DFT results

With rev-vdW-DF2, we obtain for the band of the Si-O stretch of OH bonded to Ru and Si (one mode per cell) at the reacting site after the step O-Ru(C5H5)* + H2O → O-Ru(OH)* + CpH (earlier: RuCp2 binds at O-H and loses Cp as CpH) on (101) surface of α-cristobalite SiO2 with 4.9 Q³ silanols/nm² (simulation cell of 1.6 nm²) (remark: such values missed their lab check in r2SCAN+rVV10; the product may have lower forms) a harmonic wavenumber of 812 cm-1.